Simulation summary

At the HSE06+SOC level, the junction between Ga$_{0.5}$Al$_{0.5}$N and In$_{0.3125}$Al$_{0.5}$Ga$_{0.1875}$N on a (0001) GaN substrate (remark: this method failed a lab check: barrier for holes) shows a valence band lineup (Ga0.5Al0.5N measured from In0.3125Al0.5Ga0.1875N) of -0.272 eV.